DFT results

Compound  System  Method  Remark  Result
Al(CH3)3Cl* → Al(CH3)2Cl* + CH3* on Al/Ir-terminated IrAl(110)  -  harmonic transition-state theory on RPBE//rev-vdW-DF2  -  log10 of the forward rate constant in s⁻¹ (200 °C) 12.3; log10 of the forward rate constant in s⁻¹ (300 °C) 12.3; log10 of the forward rate constant in s⁻¹ (400 °C) 12.4; log10 of the backward rate constant in s⁻¹ (300 °C, per site at unit coverages) 1.7
reaction Ti(CH3)(Cp)* → Ti(CH3)* + (Cp)* on Si-terminated C49-TiSi2(021) (axes a < c < b)  -  harmonic transition-state theory on r2SCAN+rVV10//rev-vdW-DF2  the same calculation in rev-vdW-DF2 missed its lab check on barriers; a much lower path may exist; DFT didn't follow the whole path  log10 of the forward rate constant in s⁻¹ (200 °C) -4.5; log10 of the forward rate constant in s⁻¹ (300 °C) -1.3; log10 of the forward rate constant in s⁻¹ (400 °C) 1.0; log10 of the backward rate constant in s⁻¹ (300 °C, per site at unit coverages) 7.8
AlH(CH3)Br* → AlHBr* + CH3* on Al-terminated Al3Ti(110)  -  harmonic transition-state theory on optB88-vdW//rev-vdW-DF2  the same calculation in rev-vdW-DF2 missed its lab check on barriers; the saddle is mainly another motion than the bond's breaking  log10 of the forward rate constant in s⁻¹ (200 °C) 6.9; log10 of the forward rate constant in s⁻¹ (300 °C) 7.8; log10 of the forward rate constant in s⁻¹ (400 °C) 8.5; log10 of the backward rate constant in s⁻¹ (300 °C, per site at unit coverages) 11.1; log10 of the reaction probability per collision from the gas (300 °C) 0.0
conversion of adsorbed C2H2 and adsorbed oxygen into adsorbed CHC and adsorbed OH on Ir(111)  -  harmonic transition-state theory on rev-vdW-DF2  this method missed its lab check on barriers  log10 of the forward rate constant in s⁻¹ (200 °C, per site at unit coverages) -3.7; log10 of the forward rate constant in s⁻¹ (300 °C, per site at unit coverages) -0.7; log10 of the forward rate constant in s⁻¹ (400 °C, per site at unit coverages) 1.4; log10 of the backward rate constant in s⁻¹ (300 °C, per site at unit coverages) 5.6
decomposition of surface-bound CF4 to surface-bound CF3 and fluorine adatom on Ru(0001)  -  harmonic transition-state theory on rev-vdW-DF2  this method missed its lab check on barriers  log10 of the forward rate constant in s⁻¹ (200 °C) -2.9; log10 of the forward rate constant in s⁻¹ (300 °C) 0.0; log10 of the forward rate constant in s⁻¹ (400 °C) 2.0; log10 of the backward rate constant in s⁻¹ (300 °C, per site at unit coverages) -5.9; log10 of the reaction probability per collision from the gas (300 °C) -13.6
reaction Mo((CH3)3CN)* → Mo(CH3C(CH2)(CH3)N)* + H* on Mo(321)  -  harmonic transition-state theory on optB88-vdW//rev-vdW-DF2  the same calculation in rev-vdW-DF2 missed its lab check on barriers  log10 of the forward rate constant in s⁻¹ (200 °C) 5.2; log10 of the forward rate constant in s⁻¹ (300 °C) 6.5; log10 of the forward rate constant in s⁻¹ (400 °C) 7.4; log10 of the backward rate constant in s⁻¹ (300 °C, per site at unit coverages) 2.8
reaction Ta((CH3)3CN)(N(CH3)2)(NH)* → Ta((CH3)3CN)(HN(CH3)2)N* on N-terminated ε-TaN(10-11)  -  harmonic transition-state theory on r2SCAN+rVV10//rev-vdW-DF2  the same calculation in rev-vdW-DF2 missed its lab check on barriers  log10 of the forward rate constant in s⁻¹ (200 °C) -4.3; log10 of the forward rate constant in s⁻¹ (300 °C) -1.4; log10 of the forward rate constant in s⁻¹ (400 °C) 0.7; log10 of the backward rate constant in s⁻¹ (300 °C) 4.4
the reaction cyclo[CH2CH2CH2CH2CHCH]* → cyclo[CH2CH2CH2CHCHCH]* + H* on Cu(111)  -  harmonic transition-state theory on rev-vdW-DF2  this method missed its lab check on barriers  log10 of the forward rate constant in s⁻¹ (200 °C) 2.8; log10 of the forward rate constant in s⁻¹ (300 °C) 4.5; log10 of the forward rate constant in s⁻¹ (400 °C) 5.7; log10 of the backward rate constant in s⁻¹ (300 °C, per site at unit coverages) 8.8; log10 of the reaction probability per collision from the gas (300 °C) -6.5
decomposition of COOH* into CO2* and H* over Ni/Si-terminated NiSi(010) (lattice constants ordered b < a < c)  -  harmonic transition-state theory on RPBE//rev-vdW-DF2  -  log10 of the forward rate constant in s⁻¹ (200 °C) 8.6; log10 of the forward rate constant in s⁻¹ (300 °C) 9.3; log10 of the forward rate constant in s⁻¹ (400 °C) 9.9; log10 of the backward rate constant in s⁻¹ (300 °C, per site at unit coverages) 3.0
reaction Sc(MeCp)3* → Sc(MeCp)2* + (MeCp)* on Al/Sc-terminated Al3Sc(111)  -  harmonic transition-state theory on optB88-vdW//rev-vdW-DF2  the same calculation in rev-vdW-DF2 missed its lab check on barriers; only an estimate, as no saddle converged  log10 of the forward rate constant in s⁻¹ (200 °C) 4.1; log10 of the forward rate constant in s⁻¹ (300 °C) 5.6; log10 of the forward rate constant in s⁻¹ (400 °C) 6.6; log10 of the backward rate constant in s⁻¹ (300 °C, per site at unit coverages) -0.2; log10 of the reaction probability per collision from the gas (300 °C) 0.0
the reaction AlF2I* → AlFI* + F* on Al-terminated γ-TiAl(110)  -  harmonic transition-state theory on RPBE//rev-vdW-DF2  -  log10 of the forward rate constant in s⁻¹ (200 °C) 6.9; log10 of the forward rate constant in s⁻¹ (300 °C) 8.0; log10 of the forward rate constant in s⁻¹ (400 °C) 8.8; log10 of the backward rate constant in s⁻¹ (300 °C, per site at unit coverages) 11.3; log10 of the reaction probability per collision from the gas (300 °C) 0.0
reaction RhO(cod)* → Rh(cod)* + O* on Rh(111)  cod: 1,5-cyclooctadiene  harmonic transition-state theory on rev-vdW-DF2  this method missed its lab check on barriers  log10 of the forward rate constant in s⁻¹ (200 °C) 11.6; log10 of the forward rate constant in s⁻¹ (300 °C) 11.8; log10 of the forward rate constant in s⁻¹ (400 °C) 11.9; log10 of the backward rate constant in s⁻¹ (300 °C, per site at unit coverages) 10.4
reaction SiH3SiH* → SiH3* + SiH* on Si-terminated IrSi(011) (axes b < a < c)  -  harmonic transition-state theory on RPBE//rev-vdW-DF2  -  log10 of the forward rate constant in s⁻¹ (200 °C) 6.3; log10 of the forward rate constant in s⁻¹ (300 °C) 7.4; log10 of the forward rate constant in s⁻¹ (400 °C) 8.2; log10 of the backward rate constant in s⁻¹ (300 °C, per site at unit coverages) 0.8
surface step CH3CH2CHC(ads) → CH3CHCHC(ads) + H(ads) on CsCl-structured RuSi(110) with mixed Ru/Si termination  -  harmonic transition-state theory on optB88-vdW//rev-vdW-DF2  the same calculation in rev-vdW-DF2 missed its lab check on barriers  log10 of the forward rate constant in s⁻¹ (200 °C) -1.3; log10 of the forward rate constant in s⁻¹ (300 °C) 1.1; log10 of the forward rate constant in s⁻¹ (400 °C) 2.8; log10 of the backward rate constant in s⁻¹ (300 °C, per site at unit coverages) 3.3
reaction Ni(CH3C(CH2)CH3)Cl* → NiCl* + CH3C(CH2)CH3* on Al/Ni-terminated NiAl(110)  -  harmonic transition-state theory on RPBE//rev-vdW-DF2  only an estimate, as no saddle converged  log10 of the forward rate constant in s⁻¹ (200 °C) -2.6; log10 of the forward rate constant in s⁻¹ (300 °C) 0.2; log10 of the forward rate constant in s⁻¹ (400 °C) 2.2; log10 of the backward rate constant in s⁻¹ (300 °C, per site at unit coverages) 4.7
decomposition of adsorbed CH3NH2 to adsorbed CH3NH and adsorbed H on the silicon-terminated (10-11) face of hexagonal MoSi2  -  harmonic transition-state theory on optB88-vdW//rev-vdW-DF2  the same calculation in rev-vdW-DF2 missed its lab check on barriers  log10 of the forward rate constant in s⁻¹ (200 °C) 5.3; log10 of the forward rate constant in s⁻¹ (300 °C) 6.6; log10 of the forward rate constant in s⁻¹ (400 °C) 7.6; log10 of the backward rate constant in s⁻¹ (300 °C, per site at unit coverages) 0.8; log10 of the reaction probability per collision from the gas (300 °C) -0.3